Calculated properties

α-cristobalite SiO2(101) with 4.9 single silanols per nm², reaction O-ZnMe* + NH3 → O-Zn(NH2)* + CH4 (co-reactant's ligand exchange; following O-H* + ZnMe2 → O-ZnMe* + CH4; the grafted Zn is bonded to one O of the surface), 1.63 nm² cell by transition-state theory on r2SCAN+rVV10 (remark: this method missed its lab check on barriers) → decadic logarithm of the rate of passage over the barrier (s⁻¹ per empty site) starting from gas at 1 Torr and 200 °C 1.5, decadic logarithm of the rate of passage over the barrier (s⁻¹ per empty site) starting from gas at 1 Torr and 300 °C 1.6, decadic logarithm of the rate of passage over the barrier (s⁻¹ per empty site) starting from gas at 1 Torr and 400 °C 1.6, lg(k/s⁻¹) for passage over the barrier from the adsorbed state at 100 °C 0.0, lg(k/s⁻¹) for passage over the barrier from the adsorbed state at 200 °C 2.5, lg(k/s⁻¹) for passage over the barrier from the adsorbed state at 300 °C 4.1